At the HSEsol level, monoclinic BPH (Cm) shows a ΔEf of -0.31 eV per atom. At the DFT-r2SCAN level, tetragonal GaSi2C4P (I-42m) shows a ΔEf of -0.11 eV per atom.